Computed values

NaGd2Se3 [Immm]
functional: r2SCAN meta-GGA
elastic shear modulus: 37 GPa
Young modulus: 90 GPa

BeHgSi2Sb4 [I-4]
functional: r2SCAN meta-GGA
elastic shear modulus: 34 GPa
Young modulus: 86 GPa

Re3N [P-6m2]
functional: r²SCAN+rVV10
elastic shear modulus: 227 GPa
Young modulus: 579 GPa

Sr2Ga3Si [P-6m2]
functional: r2SCAN meta-GGA
elastic shear modulus: 39 GPa
Young modulus: 94 GPa